Simulation summary

## Ru2FeAl (R-3m), Mn substituting for Fe, 1 in 8
DFT (PBEsol) results
substitutional energy: -0.40 eV

## tetragonal Hf4ZrC5 (I4/m), (110) surface plane, slab thickness = 15.5 Å
r2SCAN meta-GGA results
work function Φ: 3.82 eV